DFT results

r2SCAN+U predicts that Bi4MnFe3O12 [P1] has a formation enthalpy of -1.6 eV/atom.